According to rev-vdW-DF2, PF adsorbed on Co(0001) has a shortest interfacial P–Co bond, adsorbate P to surface Co of 2.12 Å and a d_F–P of the adsorbed species of 1.60 Å.
At the rev-vdW-DF2 level, atomic P adsorbed on Al/Co-terminated CoAl(110) shows a shortest interfacial P–Co bond, adsorbate P to surface Co of 2.15 Å and a shortest interfacial P–Al bond, adsorbate P to surface Al of 2.61 Å.